| formula | space group | case | theory | remark | result | lab value |
|---|---|---|---|---|---|---|
| KNbO3 | Pm | La substituting for K, 1 in 6 | hybrid DFT (HSE06) | doubtful | substitutional energy -2.87 eV | - |
| Te | No. 152 | - | M06-SX | doubtful: it relaxed to a cell whose proportions differ from the given one's by over 8% | computed largest gap near EF 1.682 eV; computed occupied-unoccupied gap 1.682 eV | band gap = 0.32 eV (300 K, direct) |